## 3C-SiC (space group F-43m, #216), Sb_C defect, q = +1, defect density 1×10²⁰ cm⁻³, without phonon-carrier scattering
PBEsol (partly with r2SCAN force constants) + T-matrix and Boltzmann transport results
remark: the same calculation in r2SCAN missed its lab check on dopants that give free carriers; may not be converged in the phonon mesh
phonon thermal conductivity at 300 K with the defect's mass mismatch but unchanged force constants: 178 W/mK